With DFT-LDA, we obtain for the point defect Pd_Co in tetragonal Ir2CoPt [P4mm, tetragonal] (1 in 8) a density of states within about 0.4 eV of the Fermi level of 1.220 states/eV per atom, a spin polarisation near the Fermi level of -11.59 %, a net spin moment of the cell of 9.939 μB and a largest spin moment on one atom of 1.348 μB.

Calculations on Ti substituting for V in VNi2Ga [Fm-3m] (1 in 8) with HSE yield a density of states within about 0.4 eV of the Fermi level of 0.513 states/eV per atom.

Calculations on orthorhombic Nb8AsP7 [Amm2, orthorhombic] with r²SCAN yield a density of states within about 0.4 eV of the Fermi level of 0.242 states/eV per atom.

Calculations on CrPt6In [P4/mmm] with r²SCAN yield a density of states within about 0.4 eV of the Fermi level of 0.884 states/eV per atom, a spin polarisation near the Fermi level of 38.16 % and a largest spin moment on one atom of 3.098 μB.

Calculations on monoclinic Ru8CoRhNi6 [Cm, monoclinic] with r²SCAN yield a density of states within about 0.4 eV of the Fermi level of 1.238 states/eV per atom, a spin polarisation near the Fermi level of 3.90 %, a largest spin moment on one atom of 1.823 μB and an energy of mixing from Ru4RhNi3 and Ru4CoNi3 in the Imm2 structure of -0.193 meV/atom.

Calculations on the neutral point defect V_Ta (site 4 of 5) in tetragonal Ta14WMo [P4/mmm, tetragonal] (32-atom cell) with r²SCAN yield a density of states within about 0.4 eV of the Fermi level of 1.103 states/eV per atom.

With r²SCAN, we obtain for Cr substituting for Ni in NiB2VO6 [R-3] (1 in 4) (remark: not the ground state; doubtful: the run may have ended in a false, metastable or unconverged electronic or spin state) a density of states within about 0.4 eV of the Fermi level of 0.192 states/eV per atom and a spin polarisation near the Fermi level of 99.99 %.

With GGA-PBEsol, we obtain for the neutral point defect V_As in orthorhombic Sc7As2Te2 [Imm2, orthorhombic] (33-atom cell) (remark: doubtful: the average over energy may be far from the value at the Fermi level itself, and can even change the other way) a density of states within about 0.4 eV of the Fermi level of 1.083 states/eV per atom.

With HSE12s, we obtain for the point defect Zr_Hf (site 1 of 3) in monoclinic ScHf5C6 [C2/m, monoclinic] (1 in 20) a density of states within about 0.4 eV of the Fermi level of 0.196 states/eV per atom.

Calculations on rhombohedral ZrP [R3m, rhombohedral] with AM05 yield a density of states within about 0.4 eV of the Fermi level of 0.287 states/eV per atom.

Calculations on the neutral point defect Fe_Ga in rhombohedral MnRuFeGa [R3m, rhombohedral] (32-atom cell) with BEEF-vdW (remark: doubtful) yield a density of states within about 0.4 eV of the Fermi level of 0.702 states/eV per atom, a spin polarisation near the Fermi level of 0.37 %, a net spin moment of the cell of 4.902 μB and a largest spin moment on one atom of 2.706 μB.

Calculations on the neutral point defect V_Y in orthorhombic LaYAuSi3 [Fmmm, orthorhombic] (24-atom cell) with HSE yield a density of states within about 0.4 eV of the Fermi level of 0.309 states/eV per atom.

With DFT-LDA, we obtain for As substituting for Sn in Ta3Sn [Pm-3n] (1 in 8) a density of states within about 0.4 eV of the Fermi level of 0.944 states/eV per atom.

With GGA-PBEsol, we obtain for the point defect Hg_Zn in tetragonal Fe2ZnAl [I4/mmm, tetragonal] (1 in 9) a density of states within about 0.4 eV of the Fermi level of 0.766 states/eV per atom, a spin polarisation near the Fermi level of -58.21 %, a net spin moment of the cell of 36.72 μB and a largest spin moment on one atom of 2.133 μB.

Calculations on the point defect Ag_Pt (next to 3 Al and 6 Hf) in hexagonal HfPtAl [P-62m, hexagonal] (1 in 9) with rMS-RPBEl yield a density of states within about 0.4 eV of the Fermi level of 0.379 states/eV per atom.

Calculations on trigonal TaWCo4 [P-3m1, trigonal] with PBEsol+SOC yield a density of states within about 0.4 eV of the Fermi level of 1.462 states/eV per atom.